r²SCAN gives Mg3Zn4Se7 (R3, #146) a hole mass (harmonic mean over directions) of 0.399 m_e.
r2SCAN+D3(BJ)-ATM predicts that MgAl2Se4 (I-42m, #121) (remark: without LO-TO splitting) has a highest zone-center phonon of 422 cm⁻¹.
r²SCAN predicts that LuTi2TaO8 (I-4m2, #119) (remark: without LO-TO splitting) has a highest zone-center phonon of 915 cm⁻¹.
r²SCAN predicts that MoRuIrO6 (P3m1, #156) has a volume of 9.7 Å³ per atom.
GGA-PBEsol gives BaCaBi2O4I2 (Amm2) a lowest optical phonon at the zone centre (negative if imaginary) of 44.42 cm⁻¹, a mean electronic relative permittivity of 5.181 and a long-wavelength refractive index (mean over directions) of 2.276.
OFR2 gives ZrCd2 (Fddd, #70) a density of states within about 0.2 eV of the Fermi level of 0.793 states/eV per atom.
GGA-PBEsol gives Ag2In2SeSTe2 (P1) a volume of 29.0 Å³ per atom.
GGA-PBEsol gives AgGaI4 (I-4, #82) an elastic constant C13 of 7.87 GPa, an elastic constant C33 of 15.91 GPa, an elastic constant C44 of 7.92 GPa, a Poisson's ratio (Hill average) of 0.246, a longitudinal speed of sound in a polycrystal of 1.756 km/s and a transverse speed of sound in a polycrystal of 1.020 km/s.
r²SCAN predicts that In5N2As2Sb (R3m, #160) has a formation energy of 0.04 eV per atom.
LDA predicts that CsRbBr2F2 (I4mm, #107) (remark: doubtful: it includes the strain energy of another functional's geometry) has a formation energy of -2.08 eV per atom.
HLE17 predicts that YCoF6 (R-3, #148) has a largest spin moment on one atom of 3.141 μB.
HSE predicts that tetragonal scheelite BiVO4 ((001)-plane biaxial strain: -1%) has a calculated smallest direct gap of 3.353 eV.